First-principles data

1. CdZnAlIn3O8 [R3m]: optPBE-vdW (remark: doubtful: the cell and its end members may not have kept one structure) energy of mixing from CdZnIn4O8 and CdZnAl4O8 in the R3m structure 60.47 meV/atom